Calculated properties

## NiSi (MnP-type), (101) twin boundary, Cl on Ni site, substitutional at the most open Ni site, one solute per 1.01 nm²
DFT (r2SCAN) results
remark: not checked against measurements; the solute relaxes over 1 Å off that site
E_seg vs. substitutional solute in bulk NiSi (E_seg < 0: segregation favored): -2.90 eV